Computed values

Within DFT-r2SCAN, orthorhombic Al₂Ba₃Si₂ (Immm) is found to have an rms displacement of Ba along the a axis at 298 K of 0.111 Å, an rms displacement of Ba along the b axis at 298 K of 0.108 Å, a root-mean-square displacement of barium along the c axis at 298 K of 0.112 Å, an rms displacement of Al along the a axis at 298 K of 0.094 Å, an rms displacement of Al along the b axis at 298 K of 0.119 Å and a root-mean-square displacement of aluminum along the c axis at 298 K of 0.097 Å.

Within DFT-r2SCAN, orthorhombic CdO₄Zn₃ (Pmn2₁) is found to have an rms displacement of Cd along the a axis at 298 K of 0.097 Å, an rms displacement of Cd along the b axis at 298 K of 0.099 Å, a root-mean-square displacement of cadmium along the c axis at 298 K of 0.109 Å, an rms displacement of Zn along the a axis at 298 K of 0.090 Å, an rms displacement of Zn along the b axis at 298 K of 0.091 Å and a root-mean-square displacement of zinc along the c axis at 298 K of 0.095 Å.

orthorhombic AlMgS₄Y (Imma) was studied in DFT-r2SCAN, where its rms displacement of Al along the a axis at 298 K equals 0.084 Å, its rms displacement of Al along the b axis at 298 K equals 0.086 Å, its root-mean-square displacement of aluminum along the c axis at 298 K equals 0.086 Å, its rms displacement of S along the a axis at 298 K equals 0.089 Å, its rms displacement of S along the b axis at 298 K equals 0.093 Å and its root-mean-square displacement of sulfur along the c axis at 298 K equals 0.092 Å.

Within r2SCAN+U, huntite-type neodymium ferroborate is found to have a root-mean-square displacement of neodymium along the c axis at 298 K of 0.086 Å, an rms vibrational amplitude of neodymium in a direction perpendicular to c at 298 K of 0.085 Å, a root-mean-square displacement of iron along the c axis at 298 K of 0.074 Å, an rms vibrational amplitude of iron in a direction perpendicular to c at 298 K of 0.067 Å, a root-mean-square displacement of boron along the c axis at 298 K of 0.083 Å and an rms vibrational amplitude of boron in a direction perpendicular to c at 298 K of 0.069 Å.

Within DFT-r2SCAN, Sr2CdWO6 (P21/c) is found to have an rms displacement of Sr along the a axis at 298 K of 0.091 Å, an rms displacement of Sr along the b axis at 298 K of 0.091 Å, a root-mean-square displacement of strontium along the c axis at 298 K of 0.090 Å, an rms displacement of Cd along the a axis at 298 K of 0.077 Å, an rms displacement of Cd along the b axis at 298 K of 0.075 Å and a root-mean-square displacement of cadmium along the c axis at 298 K of 0.074 Å.

monoclinic Ag₂In₂S₅Zn (Cm) was studied in DFT-r2SCAN, where its rms displacement of In along the a axis at 298 K equals 0.118 Å, its rms displacement of In along the b axis at 298 K equals 0.116 Å, its root-mean-square displacement of indium along the c axis at 298 K equals 0.125 Å, its rms displacement of S along the a axis at 298 K equals 0.119 Å, its rms displacement of S along the b axis at 298 K equals 0.129 Å and its root-mean-square displacement of sulfur along the c axis at 298 K equals 0.119 Å.

Within r2SCAN+U, rhombohedral AlFeLa₂O₆ (R-3) is found to have a root-mean-square displacement of oxygen along the c axis at 298 K of 0.093 Å and an rms vibrational amplitude of oxygen in a direction perpendicular to c at 298 K of 0.084 Å.

Zr4Al3 (P6/mmm) was studied in DFT-r2SCAN, where its root-mean-square displacement of zirconium along the c axis at 298 K equals 0.065 Å, its rms vibrational amplitude of zirconium in a direction perpendicular to c at 298 K equals 0.066 Å, its root-mean-square displacement of aluminum along the c axis at 298 K equals 0.084 Å and its rms vibrational amplitude of aluminum in a direction perpendicular to c at 298 K equals 0.070 Å.

monoclinic IrSb₂ (P2₁/c) was studied in DFT-r2SCAN, where its rms displacement of Ir along the a axis at 298 K equals 0.058 Å, its rms displacement of Ir along the b axis at 298 K equals 0.056 Å, its root-mean-square displacement of iridium along the c axis at 298 K equals 0.057 Å, its rms displacement of Sb along the a axis at 298 K equals 0.064 Å, its rms displacement of Sb along the b axis at 298 K equals 0.062 Å and its root-mean-square displacement of antimony along the c axis at 298 K equals 0.063 Å.

Within r2SCAN+U, MoO(PO4) (Cc) is found to have an rms displacement of Mo along the a axis at 298 K of 0.063 Å, an rms displacement of Mo along the b axis at 298 K of 0.073 Å, a root-mean-square displacement of molybdenum along the c axis at 298 K of 0.062 Å, an rms displacement of P along the a axis at 298 K of 0.064 Å, an rms displacement of P along the b axis at 298 K of 0.069 Å and a root-mean-square displacement of phosphorus along the c axis at 298 K of 0.065 Å.

Within r2SCAN+U, beta-chromium arsenate is found to have an rms displacement of Cr along the a axis at 298 K of 0.060 Å, an rms displacement of Cr along the b axis at 298 K of 0.057 Å, a root-mean-square displacement of chromium along the c axis at 298 K of 0.065 Å, an rms displacement of As along the a axis at 298 K of 0.057 Å, an rms displacement of As along the b axis at 298 K of 0.063 Å and a root-mean-square displacement of arsenic along the c axis at 298 K of 0.059 Å.

rhombohedral S₃SeZn₄ (R3m) was studied in DFT-r2SCAN, where its root-mean-square displacement of zinc along the c axis at 298 K equals 0.105 Å, its rms vibrational amplitude of zinc in a direction perpendicular to c at 298 K equals 0.106 Å, its root-mean-square displacement of selenium along the c axis at 298 K equals 0.093 Å, its rms vibrational amplitude of selenium in a direction perpendicular to c at 298 K equals 0.095 Å, its root-mean-square displacement of sulfur along the c axis at 298 K equals 0.091 Å and its rms vibrational amplitude of sulfur in a direction perpendicular to c at 298 K equals 0.091 Å.

rhombohedral Fe₆Ta₇ (R-3m) was studied in DFT-r2SCAN, where its root-mean-square displacement of tantalum along the c axis at 298 K equals 0.062 Å, its rms vibrational amplitude of tantalum in a direction perpendicular to c at 298 K equals 0.060 Å, its root-mean-square displacement of iron along the c axis at 298 K equals 0.063 Å and its rms vibrational amplitude of iron in a direction perpendicular to c at 298 K equals 0.061 Å.

Within DFT-r2SCAN, AuCrS4 (P2/m) is found to have an rms displacement of S along the a axis at 298 K of 0.089 Å, an rms displacement of S along the b axis at 298 K of 0.078 Å and a root-mean-square displacement of sulfur along the c axis at 298 K of 0.089 Å.

Within r2SCAN+rVV10, BaSr2Te3 (P-3m1) is found to have a root-mean-square displacement of barium along the c axis at 298 K of 0.110 Å, an rms vibrational amplitude of barium in a direction perpendicular to c at 298 K of 0.106 Å, a root-mean-square displacement of strontium along the c axis at 298 K of 0.110 Å, an rms vibrational amplitude of strontium in a direction perpendicular to c at 298 K of 0.109 Å, a root-mean-square displacement of tellurium along the c axis at 298 K of 0.107 Å and an rms vibrational amplitude of tellurium in a direction perpendicular to c at 298 K of 0.106 Å.

BaZn2(BO3)2 (P212121) was studied in DFT-r2SCAN, where its rms displacement of Ba along the a axis at 298 K equals 0.113 Å, its rms displacement of Ba along the b axis at 298 K equals 0.112 Å, its root-mean-square displacement of barium along the c axis at 298 K equals 0.101 Å, its rms displacement of Zn along the a axis at 298 K equals 0.093 Å, its rms displacement of Zn along the b axis at 298 K equals 0.109 Å and its root-mean-square displacement of zinc along the c axis at 298 K equals 0.098 Å.